Bi4Sr3BaCs4 (I-42m)
functional: DFT-PBEsol
compression modulus: 14 GPa

Al2Ga2N3As (Cmm2)
functional: r2SCAN+D4
formation energy: -0.68 eV/atom

Li3Ta2BiO9 (P-3m1)
functional: MACE-MPA-0 (machine-learned potential)
lowest Γ-point phonon frequency excluding acoustic modes (imaginary reported as negative): -233.5 cm^-1

V3S3SeTe2 (Cm)
functional: DFT-PBEsol
net magnetization: 0.25 μ_B/atom